First-principles data

Formula	Symmetry	Case	Functional	Remark	Result
V_O near the a-Al2O3/a-InGaZn4O7 interface	-	interface 2, depth 0.4 Å into a-Al2O3, CN(Al) = 2, CN(In) = 1	DFT-HSE06	one site in one model; one charge is only metastable; a nearby site is lower; a lower state of another sort isn't counted; includes a wider rearrangement of the stack; not converged with the cell's size; an unsure charge correction; a lower structure may be missing; this method missed its lab check; includes rebonding	vertical level above valence band of amorphous InGaZn4O7 (charge +1 to +2) 1.17 eV; relaxation energy after the vertical transition (charge +1 to +2) 2.75 eV; mass-weighted displacement ΔQ between the charge states (+2/+1) 25.4 amu^½ Å
Rh (metallic rhodium)	Fm-3m	H–vacancy complex, H neighboring 3 Rh, incl. vacancy formation, μ_H from H2(g)	PBEsol on rescaled r2SCAN geometries	not checked against measurements	solution energy (without zero-point energy) 1.72 eV; solution energy (with zero-point energy from r2SCAN) 1.75 eV
AlN (aluminium nitride)	P6_3mc	ordered alloy with Ga substituting for 1 of 4 Al atoms, wurtzite, charge-neutral Al3GaN4 supercell, space group P3m1, Ga occupying entire (0001) planes, uniaxial tension along [0001], other stress components relaxed	DFT-r2SCAN	-	transverse strain (perpendicular to the load and to [2-1-10], at 1% tensile strain) -0.2 %; transverse strain (perpendicular to the load and to [2-1-10], at 2.5% tensile strain) -0.4 %; transverse strain (perpendicular to the load and to [2-1-10], at 5% tensile strain) -0.8 %; transverse strain (perpendicular to the load and to [2-1-10], at 7.5% tensile strain) -1.0 %; transverse strain (perpendicular to the load and to [2-1-10], at 10% tensile strain) -1.2 %; transverse strain (perpendicular to the load and to [2-1-10], at 12.5% tensile strain) -1.3 %
W(110) with 3.5 Cl per nm² on its terrace	-	etch step *WCl + *Cl → WCl2(g) (the W is an adatom, and takes Cl from the terrace), 1.13 nm² cell	r2SCAN+rVV10	not checked against measurements; the open-shell product is less sure	overall barrier (largest rise from any state to a later one, desorption included) 6.99 eV
Se + Re system (two neutral atoms in free space)	-	state: lowest found, energy reference: free atoms	scalar-relativistic CCSD(T)	not checked against measurements	interaction energy (0.6 Å apart) 1574.9 eV; interaction energy (0.7 Å apart) 874.7 eV; interaction energy (0.8 Å apart) 518.4 eV; interaction energy (0.9 Å apart) 319.9 eV
diamond-cubic Ge	Fd-3m	C on Ge's site next to interstitial H, net spin 1 μB at charge 0 and 0 μB at charge -1, in a metastable form at charge -1	HISS	such values missed their lab check	emission width at 0 K (hole capture at charge -1) 0.16 eV
TaN (tantalum mononitride)	P-6m2	vacancy-mediated migration of Mo, substitutional on the Ta site, paired with a Ta vacancy, chemical potentials limited by the elemental phases or spontaneous vacancy formation, competing compounds neglected	RPBE on r2SCAN geometries	the same calculation in r2SCAN missed its lab check; diffusion in real samples may be far faster	activation energy of diffusion with equilibrium vacancies (Ta-rich) 6.21 eV; activation energy of diffusion with equilibrium vacancies (N-rich) 4.32 eV
Mo(110) at a terrace loading of 3.6 F/nm²	-	etch step *MoOF2 + *F → MoOF3(g) (the Mo is an adatom, and takes F from the terrace), A = 1.12 nm² per surface cell	r2SCAN+rVV10	not checked against measurements	reaction energy (to the adsorbed product in its lowest form found) 0.22 eV
amorphous InGaZnO4 of low density (5.24 g/cm³)	-	O atom (bonded to 1 In, 1 Ga and 1 Zn at 1.89 to 2.00 Å), defect-free, quenched sample 8	r2SCAN with semicore states	such values missed their lab check; a learned potential made the glass	quadrupole coupling C_Q of ¹⁷O 5.11 MHz
NiSi2 (nickel disilicide)	Fm-3m	freestanding 4.04-nm-thick (111)-oriented thin film, atomic layers: 39, termination: Si on Ni (both surfaces), as-cut outer layer spacing: 0.78 Å	RPBE on rescaled r2SCAN geometries	-	density of states at the Fermi level 0.311 states/(eV atom)
monoclinic zirconium oxide	-	N atom occupying an O lattice site complexed with an O-site vacancy (N_O–V_O), most stable geometry for each charge state	DFT-HSE06	not checked against measurements	change in formation energy at a hydrostatic volume change of -1.5% (charge +1, Fermi level at the valence band top) 11 meV; change in formation energy at a hydrostatic volume change of +1.5% (charge +1, Fermi level at the valence band top) -16 meV; change in formation energy at -2% biaxial strain in the (001) plane (charge +1, Fermi level at the valence band top) -104 meV; change in formation energy at +2% biaxial strain in the (001) plane (charge +1, Fermi level at the valence band top) 2 meV; change in formation energy at -1% strain under uniaxial stress along [100] (charge +1, Fermi level at the valence band top) -14 meV; change in formation energy at +1% strain under uniaxial stress along [100] (charge +1, Fermi level at the valence band top) 13 meV
amorphous In-Ga-Zn oxide (In:Ga:Zn = 1:2:1)	-	O atom (bonded to 1 In, 1 Ga and 1 Zn; 3.23 Å from the defect) at an O vacancy (charge +2; the missing O was bonded to 3 In; nearest metals In at 2.3 Å, In at 2.5 Å, In at 2.7 Å, Ga at 3.3 Å and Ga at 3.9 Å)	DFT-r2SCAN	not checked against measurements; a learned potential made the glass; without the cell's charged background, about 0.2 eV higher per unit of positive charge; with the core hole its sign may differ	initial-state O 1s binding-energy shift (relative to its element's mean in the defect-free film) -0.24 eV; initial-state O 1s binding-energy shift (relative to the same atom without the defect) 0.35 eV
β-gallia	-	C atom occupying an O lattice site (C_O), threefold-coordinated O site with two tetrahedral Ga neighbors, +4 charge state, C displaced off-site (interstitial–vacancy-like), free-carrier scattering neglected, directionally averaged	HSE06 (partly with r2SCAN force constants) + T-matrix and Boltzmann transport	the same calculation in r2SCAN missed its lab check on dopants that give free carriers; the defect's scattering is probably a little low; rough, as an atom is too loosely held to be harmonic	threshold defect concentration (lowering the lattice thermal conductivity at 300 K by 10%) 5.8e+18 cm⁻³; threshold defect concentration (lowering the lattice thermal conductivity at 300 K by 50%) 9e+19 cm⁻³
the gas-phase reaction Nb(NtBu)(OMe)3 → Nb(NtBu)(OMe)2 + OMe	-	-	PBE0-D3(BJ)	not checked against measurements	bond dissociation enthalpy at 298 K 425.7 kJ/mol; reaction entropy at 298 K and 1 bar 196 J/(mol K)
alpha-aluminium oxide	R-3c	Os atom occupying an Al lattice site (Os_Al), net magnetization 2 μB (q = +3), 3 μB (q = +2)	DD-r2SCAN	such values missed their lab check	relaxation energy (charge +3, from the geometry of charge +2) 1.09 eV; Huang Rhys factor (charge +3, from the geometry of charge +2) 14; effective phonon energy (charge +3, along the +3/+2 configuration coordinate) 69 meV; relaxation energy (charge +2, from the geometry of charge +3) 1.22 eV; Huang Rhys factor (charge +2, from the geometry of charge +3) 15; effective phonon energy (charge +2, along the +3/+2 configuration coordinate) 71 meV
the first transition state in the aqueous cleavage of the Sn-O bond of Sn(OH)3-OSn(OH)3 (a cluster model of SnO2) by H2PO4⁻	-	3 further explicit waters, etchant at 1 mol/L, a path on which the metal first binds the new group; at this point: Sn-O forms	B3LYP-D4/C-PCM	-	Sn-O distance (bond to the leaving group) 2.059 Å; magnitude of the imaginary frequency 64 cm-1; Sn-O distance (forming bond) 2.918 Å; angle between the forming bond and the bond to the leaving group 72 degrees
gas-phase dissociation ZrCl3(StBu)⁻ → ZrCl2(StBu)⁻ (rearranged) + Cl	-	-	ωB97M-V//ωB97X-D3(BJ)	not checked against measurements; a ground state's spin is unsure	dissociation energy at 0 K 5.23 eV
dissociative electron capture by gaseous GeCl3(NiPr2) to give GeCl2(NiPr2) + Cl⁻	-	-	PBE0-D3(BJ)//ωB97X-D3(BJ)	not checked against measurements	thermochemical threshold energy at 0 K 0.18 eV
the gas-phase ligand exchange RhF6 + Al(CH3)2Cl → RhClF5 + Al(CH3)2F	-	-	CCSD(T)//ωB97X-D3(BJ)	not checked against measurements	reaction enthalpy at 298 K -69.3 kJ/mol
loss of one H atom from adsorbed CH3C(CH3)N to the surface, forming CH3C(CH2)N* and H*, on Si-terminated Mo3Si(110)	-	-	r2SCAN+rVV10//rev-vdW-DF2	the same calculation in rev-vdW-DF2 missed its lab check	activation barrier from the adsorbed reactant 1.09 eV
beta-Si3N4	P63/m	Os on Si's site, charge 0, atom: N with 2 Si at 1.71 to 1.73 Å and 1 Os at 1.86 Å, 1.9 Å from the defect	r2SCAN ΔSCF	such values missed their lab check	core-level N 1s binding-energy shift (relative to the same site in the perfect crystal) 0.20 eV; core-level N 1s binding-energy shift (relative to the mean over N's sites in the perfect crystal) -0.11 eV; initial-state part of the N 1s shift (relative to the same site in the perfect crystal) 0.79 eV; final-state (screening) part of the N 1s shift (relative to the same site in the perfect crystal) -0.59 eV
diffusion of the interstitial O along the coincidence interface of Al3Sc(111) with Ta-terminated WC-type TaN(0001)	-	1:4 surface unit cells, twist angle 0°, in-plane strain in TaN of -1.6% and -1.6%	RPBE	the same calculation in r2SCAN missed its lab check; an idealized interface	segregation energy from the same defect in bulk Al3Sc (negative if bound) -0.11 eV
AB-type thermal ALD process (A = RhF6, B = SiH3CH3) for RhSi on Si-terminated RhSi(011) in the MnP structure (lattice constants b < a < c)	-	doses: 10 Pa for 2 s then 100 Pa for 10 s, with 5 s purges	a mean-field microkinetic model on r2SCAN+rVV10//rev-vdW-DF2 (worse than guessing on published processes)	this model missed its lab check; some by-products' volatility is assumed; saturation is unsure, as dense layers rebuild the surface; self-limited growth, with solid C favoured; the amount may depend on the film's assumed reach	net Rh growth per cycle (400 °C) 11 atoms/nm²; net Si growth per cycle (400 °C) 15 atoms/nm²
HfZrO4	P-1	Y on Zr's site, an ordered alloy, in the growth that favours it most, with chemical potentials relative to the elements of -8.3 eV for Y and -9.04 eV for Zr	r2SCAN with HSE06 band edges + a polaron self-interaction correction	not checked against measurements	formation energy with Fermi level at valence band top (charge 0) 1.97 eV